DFT results

vacuum-separated HfO2 (-111) slab containing 5 cation layers and constructed from the monoclinic structure (space group P21/c), biaxially strained by +3%, no adsorbates by r²SCAN+rVV10 (remark: not checked against measurements) => average bond length in cation layer 1 from the surface (averaged over both surfaces) 2.126 Å, average bond length in cation layer 2 from the surface (averaged over both surfaces) 2.141 Å, average bond length in cation layer 3 from the surface (averaged over both surfaces) 2.140 Å